{"formula": "CH3CHNCH3 adsorbate on Al/Cu-terminated θ-phase CuAl2(101)", "xc": "detailed balance with unit sticking on rev-vdW-DF2", "remark": "this method missed its lab check on binding energies", "log10 of the desorption rate constant in s⁻¹ (200 °C)": 4.7, "log10 of the desorption rate constant in s⁻¹ (300 °C)": 7.0, "log10 of the desorption rate constant in s⁻¹ (400 °C)": 8.7}
{"formula": "H2O on Rh(100)", "xc": "detailed balance with unit sticking on r2SCAN+rVV10//rev-vdW-DF2", "remark": "the same calculation in rev-vdW-DF2 missed its lab check on binding energies", "log10 of the desorption rate constant in s⁻¹ (200 °C)": 8.3, "log10 of the desorption rate constant in s⁻¹ (300 °C)": 9.3, "log10 of the desorption rate constant in s⁻¹ (400 °C)": 10.0}
{"formula": "AlClI2 on the (001) face of Al/Cu-terminated η2-CuAl in the b < c < a setting", "xc": "detailed balance with unit sticking on rev-vdW-DF2", "remark": "this method missed its lab check on binding energies", "log10 of the desorption rate constant in s⁻¹ (200 °C)": -7.9, "log10 of the desorption rate constant in s⁻¹ (300 °C)": -3.6, "log10 of the desorption rate constant in s⁻¹ (400 °C)": -0.6}
{"formula": "CH3NCH2 adsorbed on Al-terminated NiAl(100)", "xc": "detailed balance with unit sticking on rev-vdW-DF2", "remark": "this method missed its lab check on binding energies", "log10 of the desorption rate constant in s⁻¹ (200 °C)": -10.0, "log10 of the desorption rate constant in s⁻¹ (300 °C)": -5.2, "log10 of the desorption rate constant in s⁻¹ (400 °C)": -1.8}
{"formula": "Co(Me-amd)2 adsorbed on Co/Si-terminated CoSi2(110)", "case": "Me-amd: N,N'-dimethylacetamidinate", "xc": "detailed balance with unit sticking on rev-vdW-DF2", "remark": "this method missed its lab check on binding energies", "log10 of the desorption rate constant in s⁻¹ (200 °C)": -11.8, "log10 of the desorption rate constant in s⁻¹ (300 °C)": -5.4, "log10 of the desorption rate constant in s⁻¹ (400 °C)": -1.0}
{"formula": "CH2CNH on Pt(111)", "xc": "detailed balance with unit sticking on optB88-vdW//rev-vdW-DF2", "remark": "the same calculation in rev-vdW-DF2 missed its lab check on binding energies", "log10 of the desorption rate constant in s⁻¹ (200 °C)": -0.7, "log10 of the desorption rate constant in s⁻¹ (300 °C)": 2.7, "log10 of the desorption rate constant in s⁻¹ (400 °C)": 5.0}
{"formula": "CH3F on the Al-terminated (10-11) surface of Ni2Al3", "xc": "detailed balance with unit sticking on r2SCAN+rVV10//rev-vdW-DF2", "remark": "the same calculation in rev-vdW-DF2 missed its lab check on binding energies", "log10 of the desorption rate constant in s⁻¹ (200 °C)": 10.5, "log10 of the desorption rate constant in s⁻¹ (300 °C)": 11.1, "log10 of the desorption rate constant in s⁻¹ (400 °C)": 11.5}